At the PBEsol level, (Al, N)-codoped rock-salt MgO (1 Al replacing Mg, 1 N replacing O, 16 formula units) (most stable configuration found, fully relaxed, I4mm symmetry, pseudocubic a ≤ b ≤ c) (remark: not checked against measurements; includes local shifts around the defects) shows an average a-axis polar displacement of magnesium atoms of 0.009 Å, an average polar displacement of Mg along b of 0.000 Å, an average c-axis polar displacement of magnesium atoms of 0.000 Å and a formal-charge ionic polarization of 0.5 μC/cm2.